We ran ωB97M-V//ωB97X-D3(BJ) on the gas-phase dissociative ionization e⁻ + Hf(tBu)Cl3 → HfCl3⁺ + tBu + 2 e⁻ (remark: not checked against measurements) and found that its Eth (thermochemical, 0 K) is 10.77 eV. When an extra Mo atom in fluorosilicate glass (SiOF) with 7% F (charge 0, mean over cells) is calculated with DD-PBE0 on r²SCAN geometries (remark: not checked against measurements; the glass is a bond-switching model; a saddle is unconfirmed), the effective migration barrier over 10 Å, measured from the lowest site is 2.50 eV. We ran PBE0-D3(BJ)//ωB97X-D3(BJ) on dissociative ionization of gaseous Mo(PF3)3 by electron impact to give Mo(PF3)2 + PF3⁺ + 2 e⁻ (remark: not checked against measurements; a ground state's spin is unsure) and found that its Eth (thermochemical, 0 K) is 13.90 eV. When a single O atom inserted into amorphous W36Si14N50 (mean of the model structures) is calculated with r²SCAN on a learned potential's geometries (remark: a learned potential made the glass; too high, as those sites weren't relaxed in DFT), the median energy of its other sites above the most stable is 3.92 eV. When gold at a substitutional site in cubic diamond (carbon) (charge-state-specific ground-state geometry) is calculated with DD-r²SCAN, the one third of the trace of the isotropic elastic dipole tensor, Tr(P)/3, in the 0 charge state (positive if the defect expands the lattice) is 45.5 eV. When C2H4 surface species on an Al3Ti(110) slab with aluminum termination is calculated with optB88-vdW//rev-vdW-DF2 (remark: the same calculation in rev-vdW-DF2 missed its lab check on binding energies), the harmonic Gibbs free energy of adsorption at 10 Pa and 200 °C is 0.71 eV, the harmonic Gibbs free energy of adsorption at 10 Pa and 300 °C is 0.97 eV and the harmonic Gibbs free energy of adsorption at 10 Pa and 400 °C is 1.22 eV. We ran HSE06 hybrid DFT on interstitial Ag in beta-Ga2O3 (space group C2/m) (remark: a lower state may be missing; less sure for a partly filled d or f shell; the host's gap may be too narrow; this method missed its lab check) and found that its (+3/+2) thermodynamic transition level above the valence band edge is 0.64 eV, its (+3/+2) thermodynamic transition level below the conduction band edge is 3.58 eV, its (+2/+1) thermodynamic transition level above the valence band edge is 1.00 eV and its (+2/+1) thermodynamic transition level below the conduction band edge is 3.22 eV. We ran r²SCAN+rVV10 on HexSH adsorbed on bare Co(0001) (molecular adsorbate, areal density 0.68 nm⁻²) (remark: at best metastable, as a reacted form is lower in r2SCAN+rVV10) and found that its shortest interfacial S-Co bond, adsorbate S to substrate Co is 2.21 Å, its largest adsorption-induced change in S-C bond length is 0.018 Å and its largest adsorption-induced change in S-H bond length is 0.016 Å. We ran HSE06 on r²SCAN geometries on an O atom (bonded to 2 In and 1 Ga at 1.90 to 2.20 Å) in amorphous InGaZnO4 of low density (4.75 g/cm³) (defect-free, quenched sample 8) (remark: such values missed their lab check; a learned potential made the glass) and found that its electric quadrupole coupling constant C_Q of the O-17 nucleus is 5.42 MHz. We ran r²SCAN with half a core hole on an O atom (neighbours Zn at 1.92 Å (which has 4 O), In at 2.15 Å (5 O), In at 2.39 Å (6 O), In at 2.41 Å (6 O)) in a-In-Zn-O (cation ratio In:Zn = 1:1) (quenched, defect-free, sample ID 4, 1 eV broadening applied, energy calibrant: measured ZnO peak) (remark: not checked against measurements; a learned potential made the glass) and found that its oxygen K-edge photoabsorption cross section at peak 1 of 3 is 1.12 Mb, its O K-edge absorption cross section at the 2nd of 3 peaks is 0.84 Mb and its oxygen K-edge X-ray absorption cross section at peak 3 of 3 is 0.87 Mb. When one Pd atom on substrate-free graphene with a V6 hole (one C6 ring removed) and one F attached to each of its 6 rim atoms is calculated with r²SCAN+rVV10 (remark: not checked against measurements), the penetration barrier through the sheet from the landing site is 1.98 eV. We ran rev-vdW-DF2 on CH2CHCHCHO* → CH2CHCHCO* + H* on Rh(211) and found that its length of the breaking C-H bond in the transition state is 1.60 Å, its magnitude of the TS imaginary frequency with the slab atoms held fixed is 733 cm⁻¹, its q_Bader(ads) at the TS is -0.49 e and its zero-point energy correction to the forward activation energy is -0.17 eV. When the gas-phase oxidative addition Ru(cymene) + SiH2Cl2 → Ru(SiH2Cl)(cymene)Cl (cymene: p-cymene) is calculated with ωB97X-D3(BJ), the Hirshfeld charge on Ru in the product is 0.29 e. When thermal ALD of RuSi on Ru/Si-terminated CsCl-type RuSi(110) from Ru(tmm)(CO)3, then SiH3CH3 (doses: 10 Pa for 2 s then 100 Pa for 10 s, with 5 s purges, tmm: trimethylenemethane) is calculated with a mean-field microkinetic model on r²SCAN+rVV10//rev-vdW-DF2 (worse than guessing on published processes) (remark: this model missed its lab check; the model has no sink for the precursor's carbon, so any that stays limits growth; no growth of RuSi, with solid C favoured; that may be false, as this functional puts deposition too far uphill; not yet steady), the net GPC (Ru, 100 °C) is 0.00 atoms/nm² and the net GPC (Si, 100 °C) is 0.0056 atoms/nm². When an In atom (bonded to 6 O; 2.77 Å from the defect) at interstitial H (charge -1; as a hydroxyl; nearest metals Ga at 2.5 Å, Zn at 2.7 Å, In at 2.8 Å, Ga at 3.4 Å and Zn at 3.6 Å) in amorphous In-Ga-Zn oxide (In:Ga:Zn = 1:1:4) is calculated with r2SCAN meta-GGA (remark: not checked against measurements; a learned potential made the glass; metals trap two of the electrons, and in HSE06 such forms are almost never as stable as charge +1; includes a lasting rearrangement of the glass; without the cell's charged background, about 0.2 eV higher per unit of positive charge; with the core hole its sign may differ), the ΔEB(In 1s, initial state) with respect to the pristine-film In average is 0.51 eV and the initial-state In 1s core-level binding energy shift relative to the same atom in the defect-free structure is 0.48 eV. When the reaction O-GaMe2* + O → O-GaMe(CH2)* + OH (hydrogen abstraction by a radical; following O-H* + GaMe3 → O-GaMe2* + CH4; the grafted Ga is bonded to one O and one OH of the surface) on α-cristobalite SiO2(101) surface with 4.9 single silanol groups/nm² (1.63 nm² supercell) is calculated with r²SCAN+rVV10, the ε_HOMO of the starting slab relative to the vacuum level is -6.75 eV, the lowest unoccupied orbital energy of the unreacted slab on the vacuum scale is -1.49 eV and the change in outward electric dipole moment per cell on forming the activated complex from the unreacted surface is -0.01 e Å.